r2SCAN+rVV10 predicts that a free-standing (111) film of 8 cation layers cut from cubic P-43m ZrO2 (bare, held to its symmetry) (remark: not checked against measurements; keeps its phase only while its symmetry is held) has a mean d(M–O_3c) on the higher-E_vac face of 2.23 Å, a mean Bader charge q_B of oxygen with 3 cation neighbours at the face where the vacuum level is higher of -1.35 e, a mean d(M–O_4c) on the higher-E_vac face of 2.20 Å and a mean Bader charge q_B of oxygen with 4 cation neighbours at the face where the vacuum level is higher of -1.34 e.

r2SCAN+rVV10 predicts that a free-standing (011) film of 8 cation layers cut from monoclinic (P21/c) Hf0.5Zr0.5O2 (Hf and Zr in alternate planes, with 1 H2O taken up on each face per 38 Å² cell) (remark: not checked against measurements) has a mean bond distance from surface O to its 3 nearest-neighbor cations of 2.11 Å, a mean Bader charge q_B of μ_3-O at the surface of -1.31 e, an average bond length of surface OH bonded to 1 metal atom of 1.96 Å, an average Bader charge on surface OH species coordinated to 1 metal atom of -0.67 e, an average metal–OH bond length of surface μ_2-OH of 2.20 Å and an average Bader charge of surface OH bonded to 2 cations of -0.69 e.

r2SCAN+rVV10 predicts that an unsupported (110) thin film of polar orthorhombic HfO₂ (space group Pmn21) with a thickness of 5 metal-atom layers (indexed with a = 3.4 Å, b = 5.1 Å, c = 3.8 Å, slab cell relaxed in plane, per-area values normalized to the as-cut area, no adsorbates) (remark: not checked against measurements; the film left that phase as it relaxed, and what it became depends on the search) has a mean bond distance from surface O to its 3 nearest-neighbor cations of 2.17 Å, a mean Bader charge q_B of μ_3-O at the surface of -1.34 e, a mean bond distance from surface O to its 4 nearest-neighbor cations of 2.17 Å and a mean Bader charge q_B of μ_4-O at the surface of -1.34 e.

r2SCAN+rVV10 predicts that anatase TiO₂ (112) (bulk I41/amd, free-standing slab, 6 cation layers) (1 O removed per 29 Å² of each surface, with 2 F added in place of each) (remark: not checked against measurements) has a mean bond distance from surface O to its 3 nearest-neighbor cations of 1.95 Å and a mean Bader charge q_B of μ_3-O at the surface of -1.17 e.

r2SCAN+rVV10 predicts that a substrate-free alpha-Al₂O₃ film (R3̄c corundum) with (011̄2) orientation and 5 layers of cations (orientation given in the axes of a 4.8 × 4.8 × 13.0 Å cell, both faces clean) (remark: not checked against measurements) has a mean d(M–O_3c) on the lower-E_vac face of 1.85 Å, a ⟨q_Bader⟩ of O bound to 3 cations at the lower-E_vac surface of -1.65 e, a mean d(M–O_4c) on the lower-E_vac face of 1.93 Å and a ⟨q_Bader⟩ of O bound to 4 cations at the lower-E_vac surface of -1.68 e.

r2SCAN+rVV10 predicts that the 2-cation-layer free-standing (0001) slab of hexagonal wurtzite ZnO (P63mc) (2×2 cell, with 1 × (O²⁻ added on the positive face and O²⁻ taken off on the negative face) per 36 Å² cell, faces named by its polarization as cut) (remark: not checked against measurements; the film left that phase as it relaxed, and what it became depends on the search; the phase may yet survive in DFT) has a mean bond distance from O to its 3 nearest-neighbor cations at the surface the polarization points away from of 1.87 Å, a mean net atomic charge from Bader analysis for oxygen bonded to 3 cations on the face at the negative end of the polarisation of -1.24 e, a mean bond distance from O to its 4 nearest-neighbor cations at the surface the polarization points away from of 1.98 Å and a mean net atomic charge from Bader analysis for oxygen bonded to 4 cations on the face at the negative end of the polarisation of -1.27 e.

r2SCAN+rVV10 gives a free-standing (111) film of 5 cation layers cut from cubic (fluorite, Fm-3m) CeO2 (with 5 H2O taken up on each face per 51 Å² cell) (remark: not checked against measurements) a mean bond distance from surface O to its 3 nearest-neighbor cations of 2.28 Å, a mean Bader charge q_B of μ_3-O at the surface of -1.15 e, a mean bond distance from surface O to its 4 nearest-neighbor cations of 2.35 Å, a mean Bader charge q_B of μ_4-O at the surface of -1.18 e, an average bond length of surface OH bonded to 1 metal atom of 2.47 Å and an average Bader charge on surface OH species coordinated to 1 metal atom of -0.69 e.